| crystal | system | method | remark | coverage-induced shift of the transition-state energy from its clean-surface value, both relative to the gas phase [eV] |
|---|---|---|---|---|
| reaction SiH2Cl2* → SiH2Cl* + Cl* on Si-terminated CoSi2(111) precovered with 6.3 CH2CHCH2 per nm² | surface cell area 1.12 nm² | rev-vdW-DF2 | this method missed its lab check on clean surfaces' barriers; the layer rearranges into a higher form than its reference, and a lower one may exist; the search may have missed a lower arrangement of the layer; the clean surface was searched harder than the layer; only an estimate, as no saddle converged; it binds differently on the clean surface | 6.02 |
| the reaction H2* → 2 H* on Ru(0001) precovered with 1.9 PhEt per nm² | 1.59 nm² cell, PhEt: ethylbenzene | RPBE//rev-vdW-DF2 | the clean surface's cell may differ in width | 0.43 |
| SiCl<sub>3</sub>I* → SiCl<sub>3</sub>* + I* on Si-terminated C54-TiSi<sub>2</sub>(111) (8.8 preadsorbed Si/nm²) | surface cell area 1.36 nm² | optB88-vdW//rev-vdW-DF2 | the same calculation in rev-vdW-DF2 missed its lab check on clean surfaces' barriers; it binds differently on the clean surface | 0.12 |
| H-H bond scission in adsorbed H<sub>2</sub> to give 2 H* on Ir(111) precovered by 7.8 F nm⁻² | surface cell area 1.03 nm² | rev-vdW-DF2 | this method missed its lab check on clean surfaces' barriers; it binds differently on the clean surface; the clean surface's value is doubtful | -0.67 |
| decomposition of adsorbed Al(CH<sub>3</sub>)<sub>3</sub> to adsorbed Al(CH<sub>3</sub>)<sub>2</sub> and CH<sub>3</sub> over the rhodium (111) surface with 7.0 preadsorbed CH<sub>3</sub> per square nanometer | surface cell area 1.01 nm² | optB88-vdW//rev-vdW-DF2 | the same calculation in rev-vdW-DF2 missed its lab check on clean surfaces' barriers; the saddle has no imaginary mode on a rigid slab; the saddle is mainly another motion than the bond's breaking; it binds differently on the clean surface | 2.14 |
| SiH<sub>4</sub>(ads) → SiH<sub>3</sub>(ads) + H(ads) on Mo(110) at a F precoverage of 10.7 nm⁻² | surface cell area 1.12 nm² | optB88-vdW//rev-vdW-DF2 | the same calculation in rev-vdW-DF2 missed its lab check on clean surfaces' barriers; the layer has a lower arrangement that the search missed; the layer rearranges into a higher form than its reference, and a lower one may exist; the clean surface's value is doubtful; the top lies below the separated reactants or products | 1.04 |
| reaction Cu(dmap)2* → Cu(dmap)* + dmap* on Al-terminated θ-CuAl2(001) precovered with 3.8 CH3 per nm² | 1.83 nm² cell, dmap: 1-dimethylamino-2-propoxide | optB88-vdW//rev-vdW-DF2 | the same calculation in rev-vdW-DF2 missed its lab check on clean surfaces' barriers; the saddle has no imaginary mode on a rigid slab; the surface itself rearranges; the layer rearranges into a higher form than its reference, and a lower one may exist; the search may have missed a lower arrangement of the layer; it binds differently on the clean surface | -0.09 |
| reaction Ni(iPr-amd)2* → Ni(CH3CH(CH2)NC(CH3)NCH(CH3)CH3)(iPr-amd)* + H* on Al/Ni-terminated NiAl(110) precovered with 8.5 H per nm² | 1.64 nm² cell, iPr-amd: N,N'-diisopropylacetamidinate | RPBE//rev-vdW-DF2 | the clean surface was searched harder than the layer; it binds differently on the clean surface | 0.95 |
| reaction SiCl* → Cl* + Si* on Si-terminated tetragonal MoSi2(112) precovered with 4.8 Si per nm² | surface cell area 1.24 nm² | optB88-vdW//rev-vdW-DF2 | the same calculation in rev-vdW-DF2 missed its lab check on clean surfaces' barriers; the barrier may be far too high, as the path may not begin at the reactant's lowest pose; the surface itself rearranges; a lower path, on which other bonds change too, may exist; the clean surface's value is doubtful | 0.26 |
| the reaction SiH4* → SiH3* + H* on Ni/Si-terminated NiSi(111) precovered with 1.3 (Cp) per nm² | 1.54 nm² cell | optB88-vdW//rev-vdW-DF2 | the same calculation in rev-vdW-DF2 missed its lab check on clean surfaces' barriers; the barrier may be too low, as DFT didn't follow the whole path; the clean surface's cell may differ in width; the clean surface's value is doubtful; it binds differently on the clean surface | -0.01 |
| reaction CHC* → CH* + C* on Al/Sc-terminated Al3Sc(111) precovered with 13.8 N per nm² | surface cell area 1.16 nm² | rev-vdW-DF2 | this method missed its lab check on clean surfaces' barriers; the layer has a lower arrangement that the search missed; the barrier may be too high, as the path starts above the reactants' lowest state; the surface itself rearranges; counts from the reactant's rearranged layer; the top may be too high, as its layer is in a higher form than the reactant's; the layer is metastable | 1.79 |